Computed values

Compound & Space group & Case & Method & Remark & Result \\
\hline
HfSn3O8 & Cmmm, #65 & Al dopant on a Sn site (site 1 of 2), substitution level 1/6 & r2SCAN & doubtful: the moment doesn't fit the electron count, so bands are partly filled on this k-mesh & net spin magnetization integrated over the cell 0.875 Bohr magnetons; highest spin magnetic moment among all atomic sites 0.129 Bohr magnetons \\
calcite-type GaBO3 & - & neutral missing Ga atom, relative to the pure elements, supercell of 40 atoms & PBEsol & - & defect formation enthalpy ΔH_f 10.2 eV \\
ordered TiSi0.875Ge0.125 & C2/m, #12 & neutral interstitial H atom, relative to the pure elements, supercell of 32 atoms & PBE & doubtful: it includes the strain energy of another functional's geometry & defect formation enthalpy ΔH_f 0.7 eV \\
GeSi2 & C2/m, #12 & Sn dopant on a Si site (site 3 of 4), substitution level 1/16 & HSE06@PBE & - & theoretical widest gap in the density of states around E_F 1.071 eV; theoretical E_LUMO − E_HOMO 1.071 eV \\
Hf2IrAgSn2 & R3m, #160 & Nb dopant on a Hf site (4-fold site), substitution level 1/8 & WC & doubtful: the moment doesn't fit the electron count, so bands are partly filled on this k-mesh & net spin magnetization integrated over the cell 0.521 Bohr magnetons; highest spin magnetic moment among all atomic sites 0.377 Bohr magnetons \\
Pd2PtCo3O6 & C2/m & (100) surface, 6.3 Å film & LDA & - & surface energy σ 2.5 J/m^2 \\
IrCuAl4 & R-3m, #166 & Ag dopant on an Ir site, substitution level 1/4 & PBE & - & unit-cell parameter a 4.152 Å; c-axis length 20.42 Å; average bond length at the dopant site (8 nearest neighbors) 2.663 Å; change in average atomic volume 1.313 % \\
In4TeSe2S & P3m1, #156 & neutral missing Te atom, relative to the pure elements, supercell of 32 atoms & PBE+D3(BJ) & - & defect formation enthalpy ΔH_f 1.4 eV \\
Pt2Ni6GeSi3 & Pm, #6 & neutral missing Si atom (site 2 of 3), 24-atom simulation cell & r2SCAN & doubtful: the average over energy may be far from the value at the Fermi level itself, and can even change the other way & density of states N(E) averaged over approximately E_F ± 0.4 eV 0.440 states/eV per atom \\
AsSbSe3 & Pnma, #62 & Si dopant on a Sb site, substitution level 1/8 & optB86b-vdW & - & net spin magnetization integrated over the cell 1 Bohr magnetons; highest spin magnetic moment among all atomic sites 0.171 Bohr magnetons \\
PtPdZn2 & Cmcm, #63 & (0 1 0) surface, t_film = 8.1 Å & PBE & - & vacuum work function 4.6 eV \\
TiNbCN & P4/mmm & - & PBE & - & density of states N(E) averaged over approximately E_F ± 0.4 eV 0.395 states/eV per atom \\